Calculated properties

DFT (r2SCAN) gives monoclinic PrTmS3 in P2_1/m an effective mass of electrons of 0.45 m₀.
r2SCAN+rVV10 predicts that trigonal KSrPrBr6 in P-31c has an effective mass of electrons of 4.00 m₀.
DFT (r2SCAN) predicts that monoclinic InCr5Se8 in Cm has an effective mass of electrons of 1.40 m₀.
r2SCAN+rVV10 gives C12H11CdCl2N5O3 in P-1 an effective mass of electrons of 24.00 m₀.
r2SCAN+U gives rhombohedral Sr6Mn5O15 in R32 an effective mass of electrons of 4.40 m₀.
DFT (r2SCAN) gives tetragonal LiPaN2 in I4_1/amd an effective mass of electrons of 4.50 m₀.
r2SCAN+U gives trigonal TlZnCrF6 in P312 an effective mass of electrons of 2.50 m₀.
DFT (r2SCAN) gives Cs2TlInF6 in Fm-3m an effective mass of electrons of 0.85 m₀.